Task: estimate the PBE+D3(BJ) result for AlInSe2 [Cm] (-1% [100] uniaxial strain).
Answer: volume 24 Å^3/atom